## Ta<sub>3</sub>In, (110) slab, about 7 Å thick, with Cd for the outermost In
r²SCAN results
work function: 4.76 eV

## WIr<sub>3</sub> in Pm-3m, No. 221, point defect Ta<sub>W</sub>, 1 in 8
GGA-PBEsol results
density of states within about 0.4 eV of the Fermi level: 0.683 states/eV per atom

## Hf<sub>4</sub>In<sub>2</sub>BN(10-10) in P-3m1, No. 164, 5.8 Å film
HSE results
calculated band gap: 0.00 eV

## TiSi2-type RuAl<sub>2</sub>(100), 3.5 Å film
GGA-PBEsol results
surface energy: 2.38 J/m2

## La<sub>5</sub>CuBi<sub>3</sub> in P6<sub>3</sub>/mcm, No. 193, point defect Ca<sub>La</sub> (8-fold site), 1 in 20
GGA-PBEsol results
lattice constant a: 9.678 Å
lattice constant c: 6.638 Å
mean distance from the doped site to its 8 nearest neighbours: 3.401 Å
change in volume per atom: -0.062 %

## ordered Sn<sub>0.25</sub>Ge<sub>0.125</sub>Si<sub>0.625</sub> in P3m1, No. 156, point defect Sb<sub>Ge</sub> (site 2 of 2), 1 in 6
GGA-PBEsol results
substitution energy: 0.66 eV

## SnGe6S3Te4 in Cm
HSE results
calculated widest gap near the Fermi level: 0.464 eV
calculated gap between filled and empty levels: 0.464 eV

## Mn<sub>2</sub>Al<sub>5</sub> in R-3m, No. 166, neutral point defect Vac<sub>Mn</sub>, 28-atom cell
MGGAC results
density of states within about 0.4 eV of the Fermi level: 0.354 states/eV per atom

## Y<sub>6</sub>CuBi<sub>2</sub> in P31m, No. 157, point defect Sn<sub>Bi</sub>, 1 in 6
GGA-PBEsol results
spin polarisation near the Fermi level: -0.84 %
largest spin moment on one atom: 0.258 μB

## FrSnTe<sub>3</sub> in P-1, No. 2, point defect Bi<sub>Sn</sub>, 1 in 6
r²SCAN+D3(BJ) results
substitution energy: 0.84 eV

## Cu<sub>2</sub>SnP<sub>2</sub> in P-3m1, No. 164
r²SCAN results
volume: 16.7 Å³/atom

## La<sub>3</sub>Te<sub>2</sub>S in P-3m1, No. 164, neutral point defect La<sub>i</sub>, 24-atom cell, from the pure elements
rev-vdW-DF2 results
remark: doubtful: it includes the strain energy of another functional's geometry
defect formation energy: 3.49 eV